DFT results

| crystal | space group | functional | remark | calculated band gap [eV] |
|---|---|---|---|---|
| Ba$_2$Ca$_2$Bi$_2$S | I4/mmm | GW (G₀W₀@r²SCAN) | - | 1.34 |
| K$_4$Cu$_3$Br$_{10}$ | I4/mmm | HSE06 | - | 0.00 |
| Sr2Pb2HoCu3O8 | #123 | HSE06 | 4f levels left out | 2.21 |
| KBaFe$_2$Cl$_8$ | P$\bar{1}$ | r²SCAN+U+rVV10 | - | 0.00 |
| K$_2$ScPuS$_4$ | P2/m | HSE06 | - | 2.25 |
| BaNbO$_3$ | P6$_3$/mmc | HSE06 | - | 0.86 |
| C$_{21}$H$_{14}$N$_2$O$_3$ | P$\bar{1}$ | r²SCAN+rVV10 | - | 1.80 |
| HgZn3O4 | Pmn21 | HSE06 | - | 1.23 |